Relaxed structures from a DFT study of Cu on Si's site near the interface of pseudomorphic Si0.75Ge0.25 on Si(001)

They can include metastable forms and reference structures, such as a clean host or a free molecule. Learned potentials proposed many of the starting structures, and made any amorphous part.

A periodic cell (CuGe30Si209, charge +1), relaxed in HSE06:
240
Lattice="12.174 0 0 0 12.174 0 0 0 32.9198" pbc="T T T"
Si 7.914 0.599 0.678
Si 11.564 1.855 0.683
Si 3.038 3.031 0.705
Si 6.679 4.289 0.682
Ge 10.343 5.474 0.706
Si 1.83 6.682 0.703
Si 5.468 7.926 0.7
Ge 9.12 9.134 0.705
Ge 0.631 10.306 0.682
Si 4.27 11.564 0.708
Si 6.106 6.11 2.047
Ge 0.014 0.025 2.074
Si 3.662 1.214 2.071
Ge 7.311 2.444 2.073
Si 10.971 3.632 2.096
Si 2.406 4.848 2.053
Si 9.751 7.308 2.111
Si 1.23 8.476 2.1
Si 4.855 9.738 2.078
Si 8.469 10.979 2.075
Si 0.604 4.273 3.45
Ge 4.249 5.496 3.43
Si 7.911 6.711 3.426
Si 6.668 10.353 3.448
Si 1.866 0.608 3.453
Si 5.472 1.796 3.45
Si 9.167 3.028 3.465
Si 11.58 7.891 3.465
Si 3.038 9.134 3.455
Ge 10.305 11.568 3.48
Si 6.092 0.002 4.825
Ge 8.533 4.878 4.839
Si 0.005 6.076 4.843
Si 3.609 7.319 4.831
Si 7.294 8.518 4.776
Si 10.971 9.709 4.81
Si 2.465 10.973 4.809
Si 9.725 1.242 4.879
Ge 1.211 2.43 4.856
Ge 4.87 3.623 4.867
Si 7.895 0.639 6.205
Si 10.384 5.462 6.236
Si 1.819 6.683 6.212
Ge 5.48 7.883 6.191
Ge 9.133 9.084 6.187
Ge 0.612 10.37 6.203
Si 4.261 11.617 6.177
Si 11.538 1.817 6.257
Si 3.03 3.045 6.273
Si 6.712 4.247 6.251
Si 12.167 0.021 7.636
Si 3.654 1.215 7.601
Si 7.312 2.431 7.603
Si 10.959 3.644 7.615
Si 2.426 4.876 7.605
Si 6.084 6.048 7.607
Si 9.725 7.249 7.596
Si 1.201 8.504 7.562
Ge 4.886 9.794 7.578
Ge 8.549 10.98 7.605
Si 5.484 1.832 8.949
Si 1.834 0.615 8.97
Si 9.137 3.017 8.979
Si 0.61 4.263 8.98
Si 4.262 5.441 8.965
Si 7.91 6.646 8.954
Ge 11.547 7.925 8.987
Ge 2.998 9.168 8.968
Si 6.712 10.367 8.982
Si 10.378 11.574 9.035
Si 1.243 2.441 10.321
Si 4.877 3.624 10.33
Si 8.506 4.839 10.32
Ge 7.328 8.511 10.341
Ge 6.118 0.025 10.38
Si 9.731 1.217 10.378
Si 0.012 6.074 10.352
Ge 3.65 7.287 10.353
Si 10.954 9.754 10.423
Si 2.375 10.989 10.378
Ge 11.61 1.794 11.75
Si 3.056 3.024 11.699
Si 6.694 4.247 11.697
Ge 10.321 5.509 11.735
Si 1.808 6.677 11.744
Si 5.486 7.894 11.741
Si 7.945 0.642 11.8
Si 9.12 9.161 11.785
Si 0.615 10.325 11.782
Ge 4.222 11.577 11.775
Si 2.559 4.879 13.021
Si 5.993 6.035 13.033
Si 7.337 2.494 13.129
Si 9.628 7.317 13.14
Si 1.23 8.484 13.13
Si 3.618 1.259 13.154
Ge 11.031 3.682 13.176
Ge 4.869 9.69 13.19
Si 8.519 10.979 13.16
Si 0.021 12.123 13.17
Si 1.853 0.53 14.524
Ge 5.446 1.976 14.538
Si 9.129 3.103 14.542
Si 0.791 4.28 14.52
Cu 4.263 5.482 14.522
Si 7.777 6.684 14.523
Ge 11.518 7.918 14.514
Si 10.353 11.555 14.522
Si 3.048 8.963 14.568
Si 6.705 10.4 14.556
Si 6.06 0.05 15.931
Ge 9.722 1.232 15.91
Ge 1.263 2.398 15.922
Si 8.491 4.905 15.909
Ge 0.043 6.058 15.931
Si 7.279 8.542 15.906
Si 10.938 9.762 15.925
Si 2.454 10.866 15.906
Si 3.699 7.171 16.046
Si 4.825 3.807 16.061
Si 7.875 0.614 17.307
Si 11.565 1.835 17.313
Si 6.715 4.297 17.339
Si 10.324 5.468 17.289
Si 5.501 7.928 17.329
Si 9.116 9.126 17.276
Si 0.607 10.341 17.277
Si 4.249 11.556 17.275
Si 3.053 3.049 17.369
Si 1.845 6.691 17.375
Si 9.741 7.308 18.646
Si 8.507 10.951 18.648
Si 0.004 12.171 18.649
Si 3.66 1.192 18.68
Si 7.3 2.436 18.678
Si 10.943 3.656 18.664
Si 2.421 4.862 18.726
Si 6.108 6.111 18.703
Si 1.212 8.544 18.681
Si 4.868 9.757 18.674
Si 1.817 0.606 20.025
Si 5.478 1.823 20.035
Si 9.128 3.042 20.032
Si 0.581 4.261 20.049
Si 4.269 5.484 20.045
Si 7.937 6.709 20.043
Si 11.557 7.917 20.022
Si 3.043 9.143 20.03
Si 6.698 10.353 20.029
Si 10.343 11.562 20.002
Si 6.093 0.001 21.393
Si 9.74 1.208 21.378
Si 1.208 2.43 21.389
Si 4.87 3.651 21.393
Si 8.527 4.87 21.391
Si 12.163 6.097 21.393
Si 3.651 7.314 21.391
Si 7.308 8.531 21.393
Si 10.947 9.746 21.378
Si 2.433 10.963 21.392
Si 7.919 0.607 22.746
Si 11.559 1.82 22.745
Si 3.037 3.046 22.742
Si 6.699 4.261 22.746
Si 1.822 6.702 22.744
Si 5.48 7.918 22.745
Si 9.132 9.139 22.75
Si 0.601 10.35 22.74
Si 4.261 11.57 22.745
Si 10.346 5.481 22.754
Si 3.65 1.222 24.101
Si 7.309 2.434 24.102
Si 10.957 3.65 24.104
Si 2.431 4.873 24.099
Si 6.086 6.089 24.101
Si 9.736 7.308 24.106
Si 1.212 8.526 24.101
Si 4.869 9.743 24.102
Si 8.523 10.96 24.11
Si 12.17 12.172 24.105
Si 1.824 0.612 25.458
Si 5.479 1.827 25.456
Si 9.131 3.042 25.462
Si 0.608 4.262 25.459
Si 4.259 5.479 25.455
Si 7.911 6.696 25.461
Si 11.562 7.915 25.462
Si 3.041 9.135 25.455
Si 6.694 10.349 25.462
Si 10.348 11.567 25.468
Si 6.083 0.002 26.817
Si 9.739 1.22 26.825
Si 1.218 2.438 26.818
Si 4.869 3.653 26.812
Si 8.519 4.868 26.818
Si 12.171 6.088 26.818
Si 3.649 7.306 26.81
Si 7.304 8.522 26.817
Si 10.956 9.74 26.822
Si 2.434 10.96 26.815
Si 7.908 0.609 28.175
Si 11.568 1.831 28.179
Si 3.046 3.046 28.173
Si 6.691 4.258 28.174
Si 10.344 5.475 28.174
Si 1.827 6.699 28.171
Si 5.476 7.91 28.167
Si 9.129 9.132 28.177
Si 0.611 10.35 28.173
Si 4.258 11.568 28.176
Si 0.005 0.002 29.53
Si 3.652 1.222 29.535
Si 7.297 2.432 29.535
Si 10.956 3.655 29.541
Si 2.437 4.874 29.528
Si 6.077 6.084 29.528
Si 9.732 7.3 29.527
Si 1.222 8.525 29.53
Si 4.871 9.735 29.523
Si 8.52 10.96 29.534
Si 1.829 0.61 30.892
Si 5.473 1.827 30.901
Si 9.123 3.039 30.89
Si 0.617 4.266 30.889
Si 4.255 5.48 30.896
Si 7.901 6.696 30.881
Si 11.564 7.907 30.875
Si 3.054 9.124 30.887
Si 6.69 10.349 30.886
Si 10.351 11.574 30.883
Si 1.221 2.438 32.25
Si 8.493 4.866 32.233
Si 0.02 6.098 32.24
Si 7.273 8.514 32.237
Si 10.953 9.735 32.214
Si 2.475 10.96 32.234
Si 9.742 1.218 32.254
Si 4.856 3.654 32.26
Si 3.649 7.304 32.263
Si 6.085 12.17 32.253

A periodic cell (CuGe30Si209, charge -3), relaxed in HSE06:
240
Lattice="12.174 0 0 0 12.174 0 0 0 32.9198" pbc="T T T"
Si 7.916 0.6 0.688
Si 11.566 1.855 0.694
Si 3.039 3.032 0.713
Si 6.68 4.289 0.691
Ge 10.345 5.475 0.715
Si 1.832 6.684 0.711
Si 5.471 7.927 0.708
Ge 9.123 9.136 0.717
Ge 0.632 10.308 0.693
Si 4.272 11.566 0.714
Ge 0.015 0.027 2.093
Si 3.664 1.215 2.082
Ge 7.312 2.445 2.087
Si 10.974 3.635 2.109
Si 2.409 4.851 2.065
Si 6.107 6.11 2.059
Si 9.752 7.308 2.125
Si 1.234 8.478 2.113
Si 4.856 9.74 2.09
Si 8.471 10.981 2.092
Ge 4.251 5.497 3.449
Si 7.911 6.712 3.443
Si 1.871 0.61 3.471
Si 5.47 1.797 3.47
Si 9.168 3.034 3.481
Si 0.607 4.276 3.467
Si 11.583 7.89 3.48
Si 3.042 9.136 3.474
Si 6.668 10.355 3.465
Ge 10.306 11.568 3.506
Si 6.09 0.004 4.848
Si 7.29 8.519 4.794
Si 10.974 9.703 4.834
Si 2.47 10.975 4.833
Si 9.723 1.251 4.9
Ge 1.218 2.433 4.877
Ge 4.872 3.625 4.893
Ge 8.535 4.88 4.865
Si 0.009 6.078 4.866
Si 3.613 7.321 4.854
Si 7.89 0.652 6.228
Si 1.825 6.681 6.24
Ge 5.481 7.886 6.223
Ge 9.13 9.082 6.208
Ge 0.621 10.359 6.23
Si 4.263 11.618 6.214
Si 11.54 1.823 6.278
Si 3.032 3.05 6.304
Si 6.711 4.255 6.282
Si 10.388 5.465 6.263
Si 0.001 0.02 7.649
Si 3.661 1.225 7.638
Si 7.304 2.44 7.639
Si 10.971 3.647 7.646
Si 2.434 4.879 7.646
Si 6.079 6.052 7.648
Si 9.714 7.25 7.625
Si 1.214 8.496 7.603
Ge 4.879 9.79 7.622
Ge 8.544 10.989 7.619
Si 1.829 0.621 8.995
Si 5.474 1.869 9.009
Si 9.139 3.031 9.001
Si 0.615 4.265 9.02
Si 4.263 5.444 9.018
Si 7.907 6.649 8.994
Ge 11.545 7.914 9.008
Ge 3.013 9.125 9.037
Si 6.721 10.368 9.01
Si 10.381 11.577 9.041
Ge 6.111 0.03 10.399
Si 9.73 1.215 10.385
Si 1.265 2.442 10.365
Si 4.864 3.65 10.424
Si 8.485 4.83 10.362
Si 0.03 6.087 10.397
Ge 7.305 8.515 10.386
Si 10.961 9.762 10.43
Si 2.385 10.988 10.392
Ge 3.668 7.257 10.463
Ge 10.319 5.508 11.743
Si 7.946 0.641 11.811
Ge 11.591 1.807 11.759
Si 3.011 3.091 11.784
Si 6.692 4.303 11.778
Si 1.805 6.62 11.825
Si 5.543 7.822 11.837
Si 9.142 9.154 11.79
Si 0.621 10.33 11.792
Ge 4.221 11.575 11.804
Si 7.278 2.465 13.138
Si 1.287 8.512 13.137
Si 3.615 1.269 13.159
Ge 10.938 3.661 13.208
Si 2.537 4.89 13.21
Si 6.021 6.022 13.231
Si 9.713 7.338 13.167
Ge 4.878 9.677 13.2
Si 8.527 10.967 13.163
Si 0.018 12.136 13.173
Si 1.827 0.603 14.529
Si 9.056 3.074 14.539
Si 0.675 4.281 14.47
Cu 4.261 5.489 14.529
Si 7.891 6.683 14.485
Ge 11.587 7.948 14.509
Si 10.355 11.556 14.522
Ge 5.455 1.856 14.584
Si 3.037 9.085 14.613
Si 6.736 10.331 14.564
Ge 9.713 1.227 15.91
Ge 1.247 2.466 15.914
Si 4.84 3.781 15.865
Si 8.486 4.894 15.91
Ge 0.051 6.068 15.928
Si 3.689 7.216 15.855
Si 7.304 8.481 15.899
Si 10.95 9.768 15.924
Si 2.431 10.959 15.887
Si 6.085 12.137 15.91
Si 5.437 7.923 17.247
Si 7.872 0.591 17.303
Si 11.57 1.84 17.298
Si 3.132 3.053 17.284
Si 6.66 4.24 17.26
Si 10.328 5.465 17.267
Si 1.905 6.741 17.288
Si 9.12 9.121 17.264
Si 0.614 10.363 17.274
Si 4.253 11.554 17.273
Si 0.001 0.005 18.645
Si 3.651 1.212 18.64
Si 7.309 2.448 18.643
Si 2.452 4.875 18.625
Si 6.083 6.095 18.605
Si 9.74 7.3 18.632
Si 1.211 8.526 18.643
Si 4.881 9.735 18.637
Si 8.514 10.943 18.644
Si 10.949 3.66 18.651
Si 1.833 0.601 20.007
Si 5.481 1.825 19.998
Si 9.132 3.033 20.012
Si 0.622 4.27 19.987
Si 4.27 5.484 19.991
Si 7.901 6.697 19.982
Si 11.56 7.921 20
Si 3.045 9.138 19.995
Si 6.688 10.355 20.012
Si 10.345 11.561 19.999
Si 6.095 0.01 21.369
Si 9.746 1.212 21.37
Si 1.219 2.439 21.353
Si 4.872 3.657 21.354
Si 8.519 4.874 21.352
Si 0.002 6.09 21.354
Si 3.653 7.307 21.353
Si 7.302 8.52 21.359
Si 10.948 9.738 21.367
Si 2.434 10.951 21.369
Si 7.918 0.612 22.731
Si 11.574 1.824 22.724
Si 3.046 3.048 22.715
Si 6.697 4.262 22.718
Si 10.348 5.48 22.714
Si 1.827 6.699 22.717
Si 5.476 7.915 22.719
Si 9.123 9.133 22.727
Si 0.606 10.343 22.726
Si 4.263 11.569 22.723
Si 0.005 -0.001 24.087
Si 3.652 1.222 24.081
Si 7.309 2.44 24.085
Si 10.957 3.654 24.079
Si 2.434 4.872 24.078
Si 6.087 6.088 24.08
Si 9.74 7.303 24.081
Si 1.215 8.519 24.085
Si 4.871 9.741 24.082
Si 8.52 10.958 24.091
Si 1.83 0.612 25.446
Si 5.479 1.828 25.441
Si 9.134 3.045 25.446
Si 0.609 4.264 25.441
Si 4.261 5.479 25.44
Si 7.914 6.694 25.442
Si 11.564 7.911 25.447
Si 3.044 9.133 25.441
Si 6.693 10.349 25.448
Si 10.35 11.567 25.448
Si 6.084 0.002 26.806
Si 9.741 1.22 26.81
Si 1.218 2.439 26.805
Si 4.87 3.653 26.802
Si 8.521 4.869 26.807
Si 12.173 6.086 26.808
Si 3.652 7.306 26.799
Si 7.308 8.521 26.804
Si 10.959 9.74 26.807
Si 2.438 10.96 26.804
Si 7.91 0.609 28.167
Si 11.568 1.831 28.17
Si 3.046 3.047 28.165
Si 6.693 4.258 28.167
Si 10.346 5.475 28.169
Si 1.829 6.699 28.164
Si 5.479 7.91 28.16
Si 9.132 9.133 28.168
Si 0.613 10.35 28.164
Si 4.26 11.568 28.17
Si 0.007 0.003 29.526
Si 3.653 1.223 29.531
Si 7.299 2.432 29.531
Si 10.957 3.654 29.538
Si 2.438 4.874 29.525
Si 6.08 6.084 29.525
Si 9.735 7.302 29.524
Si 1.223 8.526 29.526
Si 4.875 9.735 29.52
Si 8.522 10.96 29.529
Si 1.829 0.611 30.892
Si 5.475 1.828 30.901
Si 9.125 3.039 30.892
Si 0.618 4.266 30.89
Si 4.257 5.481 30.897
Si 7.903 6.697 30.882
Si 11.566 7.909 30.875
Si 3.056 9.126 30.887
Si 6.693 10.349 30.887
Si 10.353 11.574 30.884
Si 8.495 4.866 32.237
Si 0.022 6.1 32.245
Si 7.276 8.515 32.242
Si 10.955 9.736 32.219
Si 2.476 10.961 32.239
Si 9.744 1.219 32.26
Si 1.222 2.439 32.255
Si 4.857 3.654 32.264
Si 3.652 7.305 32.267
Si 6.088 12.171 32.258

A periodic cell (CuGe60Si419, charge +1), relaxed in HSE06:
480
Lattice="12.174 12.174 0 -12.174 12.174 0 0 0 32.9198" pbc="T T T"
Si -0.611 1.855 0.687
Ge -1.832 5.476 0.71
Si 1.829 6.684 0.704
Si -6.706 7.925 0.702
Si 5.469 7.927 0.702
Ge -3.055 9.135 0.708
Ge 9.121 9.135 0.709
Ge 0.631 10.308 0.684
Si -7.905 11.564 0.71
Si 4.271 11.567 0.711
Si -4.26 12.773 0.68
Si 7.914 12.774 0.682
Si -0.609 14.029 0.687
Si -9.137 15.204 0.707
Si 3.038 15.206 0.707
Si -5.494 16.461 0.684
Si 6.679 16.464 0.685
Ge -1.829 17.647 0.71
Si 1.83 18.855 0.705
Ge 0.63 22.48 0.686
Si 6.107 6.11 2.048
Ge 0.012 0.025 2.08
Si -1.206 3.633 2.099
Si 2.405 4.849 2.054
Si -6.069 6.11 2.05
Si -2.425 7.31 2.116
Si 1.23 8.479 2.103
Si -7.319 9.737 2.082
Si 4.857 9.74 2.082
Si -3.706 10.979 2.08
Si 8.47 10.98 2.081
Ge 0.015 12.2 2.08
Si -8.515 13.387 2.074
Si 3.662 13.391 2.075
Ge -4.863 14.617 2.076
Ge 7.31 14.62 2.076
Si -1.202 15.806 2.102
Si 2.407 17.023 2.057
Si -2.421 19.482 2.114
Si 1.231 20.649 2.103
Ge 4.249 5.496 3.43
Si -4.265 6.711 3.433
Ge 4.249 17.67 3.437
Si -4.261 18.885 3.429
Si -3.011 3.031 3.472
Si 0.601 4.274 3.453
Si -0.594 7.895 3.47
Si 3.039 9.139 3.459
Si -5.506 10.35 3.453
Si 6.669 10.357 3.455
Ge -1.869 11.569 3.486
Ge 10.305 11.569 3.491
Si -10.309 12.781 3.461
Si 1.866 12.787 3.46
Si -6.703 13.966 3.454
Si 5.47 13.974 3.457
Si -3.007 15.201 3.471
Si 0.605 16.449 3.458
Si -0.591 20.064 3.471
Si 3.04 21.305 3.461
Ge -3.646 4.878 4.85
Si 0 6.077 4.847
Si 3.609 7.321 4.829
Si -4.884 8.516 4.785
Si 7.297 8.519 4.778
Si -1.205 9.711 4.819
Si -9.708 10.969 4.815
Si 2.466 10.979 4.816
Si -6.084 12.172 4.831
Si 6.09 12.181 4.832
Ge -3.636 17.052 4.844
Si 3.61 19.492 4.841
Si -1.2 21.881 4.819
Ge 1.206 2.431 4.86
Si -2.449 13.416 4.888
Si 9.719 13.419 4.888
Ge 1.214 14.608 4.868
Ge -7.304 15.796 4.866
Ge 4.869 15.8 4.878
Si 0.009 18.251 4.854
Si -1.794 5.465 6.245
Si 1.818 6.685 6.21
Ge -6.694 7.881 6.208
Ge 5.48 7.887 6.19
Ge -3.042 9.081 6.196
Ge 0.614 10.378 6.211
Si -7.912 11.607 6.188
Si 4.261 11.628 6.189
Si -4.281 12.807 6.211
Si 7.886 12.821 6.219
Si -5.462 16.421 6.25
Si -1.786 17.635 6.247
Si 1.823 18.855 6.229
Ge -3.038 21.255 6.195
Ge 0.619 22.535 6.216
Si -0.643 1.821 6.265
Si 3.029 3.044 6.272
Si -0.637 13.997 6.268
Si 3.03 15.224 6.29
Si 6.707 16.426 6.268
Si -0.007 0.019 7.634
Si -1.223 3.648 7.626
Si 2.425 4.877 7.601
Si -2.46 7.247 7.61
Si 1.199 8.504 7.56
Ge -7.293 9.786 7.599
Ge 4.886 9.797 7.578
Ge -3.631 10.975 7.615
Ge 8.546 10.982 7.605
Si -0.002 12.204 7.647
Si -8.522 13.388 7.599
Si 3.657 13.399 7.623
Si -4.861 14.606 7.601
Si 7.302 14.612 7.625
Si -1.208 15.822 7.633
Si 2.429 17.052 7.63
Si -6.092 18.224 7.602
Si 6.08 18.223 7.632
Si -2.445 19.422 7.606
Si 1.209 20.672 7.585
Si -6.692 14.008 8.944
Si 0.61 4.266 8.977
Si 4.26 5.443 8.958
Si -4.267 6.647 8.98
Ge -0.626 7.928 8.986
Ge 2.998 9.165 8.964
Si -5.462 10.354 9.003
Si 6.71 10.367 8.987
Si -1.797 11.575 9.034
Si 10.376 11.574 9.03
Si -10.342 12.79 8.97
Si 1.834 12.805 8.993
Si 5.476 14.026 8.988
Si -3.042 15.192 8.981
Si 9.128 15.204 8.998
Si 0.612 16.438 9.007
Si 4.262 17.616 8.999
Si -4.269 18.819 8.953
Ge -0.622 20.087 9.005
Ge 3.006 21.32 9.008
Si 1.24 2.443 10.318
Si 0.014 6.077 10.347
Ge 3.653 7.286 10.35
Ge 7.327 8.508 10.342
Si -7.304 15.799 10.324
Si -3.677 17.013 10.319
Si -3.682 4.842 10.358
Ge -4.859 8.504 10.382
Si -1.217 9.761 10.421
Si -9.802 10.992 10.381
Si 2.377 10.984 10.374
Ge -6.059 12.204 10.375
Ge 6.119 12.197 10.385
Si -2.447 13.388 10.377
Si 9.735 13.389 10.371
Si 1.256 14.626 10.364
Si 4.87 15.816 10.391
Si 0.021 18.248 10.39
Ge 3.656 19.443 10.417
Si -1.227 21.931 10.417
Ge -0.569 1.8 11.746
Ge -1.84 5.518 11.737
Si 1.808 6.687 11.736
Si 5.488 7.882 11.742
Si -9.126 15.211 11.694
Si -5.489 16.412 11.692
Ge -1.87 17.673 11.736
Si -6.677 7.878 11.804
Si -3.039 9.168 11.786
Si 9.121 9.154 11.784
Si 0.62 10.329 11.78
Ge -7.954 11.595 11.77
Ge 4.221 11.562 11.772
Si -4.236 12.814 11.797
Si 7.958 12.803 11.794
Ge -0.58 13.963 11.752
Si 3.048 15.221 11.767
Si 6.694 16.435 11.76
Si 1.802 18.84 11.801
Si 0.6 22.513 11.775
Si 2.554 4.894 13.015
Si 5.994 6.022 13.035
Si -2.474 7.345 13.146
Si 1.257 8.496 13.13
Si -8.574 13.447 13.149
Si 7.355 14.64 13.129
Si -4.87 14.656 13.129
Si -2.549 19.484 13.139
Si 1.211 20.687 13.127
Ge -1.14 3.687 13.174
Ge -7.31 9.721 13.189
Ge 4.884 9.681 13.19
Si -3.653 10.983 13.159
Si 8.527 10.968 13.159
Si 0.02 12.121 13.169
Si 3.625 13.405 13.155
Ge -1.223 15.827 13.182
Si 2.448 17.031 13.156
Si 6.096 18.241 13.165
Si 0.011 24.308 13.167
Si -3.036 3.099 14.542
Si 0.786 4.304 14.518
Cu 4.255 5.476 14.518
Si -4.272 6.727 14.532
Ge -0.611 7.944 14.515
Si -1.821 11.556 14.522
Si 10.352 11.555 14.521
Si 1.853 12.694 14.524
Si -10.347 12.755 14.521
Ge 5.499 14.007 14.53
Ge -6.751 14.151 14.536
Si -3.094 15.252 14.543
Si 0.652 16.408 14.527
Si 4.264 17.652 14.531
Si -4.392 18.834 14.523
Ge -0.665 20.095 14.513
Si 3.067 8.962 14.567
Si 6.73 10.349 14.556
Si -5.467 10.411 14.555
Si 2.997 21.277 14.557
Ge 1.253 2.433 15.921
Si -3.654 4.908 15.909
Ge 0.049 6.076 15.932
Si 7.291 8.507 15.906
Si -4.873 8.559 15.906
Si -1.226 9.771 15.927
Si -9.751 10.946 15.903
Si 2.461 10.86 15.908
Si 6.091 12.147 15.926
Si -6.12 12.232 15.931
Ge -2.46 13.398 15.912
Ge 9.726 13.404 15.911
Ge 1.243 14.556 15.922
Si 4.879 15.856 15.923
Si -3.691 17.061 15.911
Ge 0.012 18.229 15.932
Si 3.652 19.469 15.908
Si -1.24 21.938 15.925
Si 3.701 7.165 16.047
Si -7.347 15.99 16.064
Si -0.608 1.841 17.314
Si -1.834 5.468 17.293
Si -6.695 7.927 17.264
Si 5.505 7.916 17.33
Si -3.047 9.138 17.279
Si 9.118 9.119 17.278
Si 0.613 10.344 17.28
Si 4.26 11.539 17.275
Si -7.934 11.572 17.274
Si -4.303 12.786 17.309
Si 7.883 12.772 17.306
Si -0.617 13.997 17.317
Si 3.082 15.22 17.301
Si -5.461 16.468 17.346
Si 6.704 16.453 17.278
Si -1.864 17.639 17.294
Si 1.859 18.873 17.308
Si 0.6 22.53 17.276
Si 3.052 3.059 17.369
Si 1.848 6.691 17.379
Si -6.085 6.103 18.637
Si -2.431 7.31 18.641
Si -7.307 9.745 18.637
Si 8.512 10.945 18.65
Si 3.662 13.378 18.643
Si 7.297 14.618 18.644
Si 1.221 20.706 18.643
Si 0 0.002 18.651
Si -1.226 3.658 18.668
Si 2.423 4.865 18.731
Si 6.107 6.107 18.71
Si 1.215 8.543 18.682
Si 4.869 9.746 18.674
Si -3.665 10.954 18.652
Si 0.004 12.167 18.654
Si -8.514 13.376 18.68
Si -4.873 14.609 18.681
Si -1.231 15.826 18.66
Si 2.444 17.039 18.659
Si -2.436 19.478 18.65
Si -4.26 6.702 20.003
Si -0.618 7.915 20.021
Si -9.13 9.14 20.006
Si 3.045 9.139 20.033
Si -5.487 10.347 20.011
Si 6.7 10.349 20.028
Si -1.831 11.561 20.008
Si 10.344 11.561 20.005
Si -10.356 12.782 20.024
Si 1.831 12.784 20.007
Si -6.696 13.999 20.037
Si 5.48 13.997 20.011
Si -3.042 15.216 20.032
Si 9.12 15.215 20.016
Si 0.606 16.439 20.008
Si 4.27 17.658 20.01
Si -4.239 18.883 20.049
Si -0.604 20.088 20.004
Si 0.584 4.259 20.053
Si 4.269 5.484 20.051
Si 1.209 2.429 21.39
Si -3.658 4.874 21.368
Si -0.011 6.097 21.392
Si 3.651 7.313 21.395
Si -4.872 8.522 21.371
Si 7.308 8.531 21.395
Si -1.226 9.742 21.378
Si -9.738 10.957 21.378
Si 2.436 10.968 21.383
Si -6.084 12.168 21.384
Si 6.091 12.179 21.379
Si -2.432 13.384 21.379
Si 9.735 13.387 21.37
Si 1.216 14.611 21.366
Si -7.302 15.825 21.398
Si 4.87 15.827 21.368
Si -3.645 17.043 21.391
Si 0.003 18.265 21.369
Si 3.653 19.484 21.366
Si -1.217 21.912 21.368
Si -0.618 1.82 22.74
Si 3.038 3.044 22.744
Si -1.838 5.481 22.74
Si 1.82 6.701 22.745
Si -6.698 7.914 22.73
Si 5.48 7.918 22.748
Si -3.05 9.132 22.737
Si 9.138 9.137 22.743
Si 0.604 10.352 22.734
Si -7.915 11.567 22.738
Si 4.264 11.572 22.738
Si -4.257 12.778 22.74
Si 7.916 12.783 22.739
Si -0.605 13.999 22.733
Si 3.042 15.222 22.727
Si -5.473 16.434 22.748
Si 6.694 16.435 22.731
Si -1.816 17.654 22.74
Si 1.828 18.874 22.728
Si 0.606 22.521 22.733
Si -1.223 3.652 24.095
Si 2.43 4.872 24.1
Si -6.09 6.088 24.09
Si 6.088 6.088 24.102
Si -2.442 7.306 24.097
Si 1.213 8.529 24.099
Si -7.305 9.739 24.093
Si 4.87 9.746 24.1
Si -3.653 10.955 24.101
Si 8.525 10.96 24.102
Si -0.001 12.176 24.096
Si 12.17 12.171 24.097
Si -8.523 13.392 24.098
Si 3.651 13.399 24.092
Si -4.866 14.604 24.099
Si 7.305 14.611 24.092
Si -1.213 15.825 24.095
Si 2.434 17.047 24.087
Si -2.431 19.479 24.096
Si 1.216 20.696 24.092
Si -9.132 9.133 25.45
Si 4.259 17.653 25.448
Si 0.603 4.263 25.455
Si 4.259 5.479 25.455
Si -4.266 6.695 25.454
Si -0.614 7.916 25.455
Si 3.042 9.136 25.454
Si -5.482 10.347 25.455
Si 6.697 10.35 25.457
Si -1.826 11.567 25.457
Si 10.348 11.567 25.462
Si -10.351 12.784 25.455
Si 1.827 12.787 25.452
Si -6.696 13.999 25.455
Si 5.478 14.002 25.45
Si -3.04 15.215 25.455
Si 9.128 15.217 25.456
Si 0.612 16.437 25.453
Si -4.257 18.869 25.456
Si -0.607 20.088 25.456
Si 1.215 2.438 26.814
Si -3.657 4.868 26.813
Si -0.004 6.089 26.814
Si 3.65 7.308 26.809
Si -4.871 8.521 26.812
Si 7.307 8.522 26.813
Si -1.218 9.741 26.816
Si -9.74 10.959 26.81
Si 2.435 10.963 26.812
Si -6.09 12.173 26.814
Si 6.085 12.177 26.812
Si -2.434 13.392 26.818
Si 9.739 13.395 26.819
Si 1.219 14.613 26.813
Si -7.305 15.825 26.811
Si 4.869 15.827 26.808
Si -3.653 17.04 26.814
Si 0 18.261 26.814
Si 3.65 19.479 26.805
Si -1.217 21.913 26.816
Si -0.608 1.831 28.176
Si 3.044 3.046 28.171
Si -1.831 5.476 28.172
Si 1.826 6.699 28.169
Si -6.698 7.91 28.165
Si 5.479 7.91 28.165
Si -3.046 9.133 28.173
Si 9.131 9.132 28.174
Si 0.611 10.351 28.17
Si -7.917 11.567 28.173
Si 4.26 11.569 28.173
Si -4.265 12.782 28.172
Si 7.909 12.784 28.172
Si -0.606 14.004 28.175
Si 3.047 15.22 28.17
Si -5.482 16.432 28.172
Si 6.691 16.432 28.172
Si -1.828 17.648 28.171
Si 1.828 18.872 28.169
Si 0.611 22.523 28.171
Si -1.219 3.655 29.539
Si 2.436 4.874 29.527
Si 6.078 6.084 29.527
Si -2.442 7.302 29.525
Si 1.221 8.526 29.529
Si -7.303 9.735 29.522
Si 4.873 9.736 29.521
Si -3.654 10.96 29.532
Si 8.521 10.96 29.532
Si -12.169 12.176 29.528
Si 0.006 12.177 29.529
Si -8.523 13.396 29.533
Si 3.653 13.397 29.533
Si -4.876 14.605 29.533
Si 7.298 14.607 29.533
Si -1.217 15.827 29.538
Si 2.437 17.047 29.527
Si 6.077 18.258 29.527
Si -2.44 19.474 29.526
Si 1.222 20.698 29.528
Si 0.616 4.266 30.89
Si 4.255 5.48 30.897
Si -4.273 6.697 30.88
Si -0.611 7.909 30.875
Si -9.12 9.124 30.887
Si 3.055 9.126 30.887
Si -5.485 10.349 30.886
Si 6.691 10.35 30.886
Si -1.823 11.574 30.883
Si 10.351 11.574 30.884
Si -10.347 12.784 30.893
Si 1.829 12.784 30.892
Si -6.701 14.001 30.9
Si 5.474 14.002 30.901
Si -3.05 15.213 30.89
Si 9.123 15.214 30.891
Si 0.617 16.439 30.889
Si 4.255 17.654 30.896
Si -4.272 18.87 30.881
Si -0.61 20.081 30.875
Si -3.681 4.868 32.233
Si 0.019 6.099 32.242
Si -4.902 8.515 32.238
Si 7.274 8.515 32.238
Si -1.221 9.735 32.215
Si -9.7 10.96 32.236
Si 2.477 10.961 32.235
Si -3.68 17.039 32.234
Si 0.021 18.271 32.241
Si -1.221 21.909 32.215
Si 1.219 2.438 32.251
Si 3.65 7.305 32.264
Si -6.09 12.171 32.254
Si 6.086 12.171 32.255
Si -2.431 13.392 32.255
Si 9.742 13.393 32.255
Si 1.221 14.612 32.251
Si -7.319 15.827 32.261
Si 4.856 15.829 32.261
Si 3.649 19.477 32.263
